Calculations on an O atom (neighbours Ga at 1.91 Å (which has 4 O), Zn at 1.92 Å (4 O), Ga at 1.94 Å (4 O), Zn at 2.43 Å (4 O); 2.71 Å from the defect) at an O vacancy (charge +2; the missing O was bonded to 2 In and 2 Zn; nearest metals In at 2.0 Å, Zn at 2.2 Å, Zn at 2.3 Å, Ga at 3.4 Å and Ga at 3.8 Å) in amorphous InGaZnO4 of low density (5.24 g/cm³) with r²SCAN (remark: such values missed their lab check; a learned potential made the glass; includes a lasting rearrangement of the glass) yield a quadrupole coupling C_Q of ¹⁷O of 3.88 MHz and a field-gradient asymmetry η of 0.06.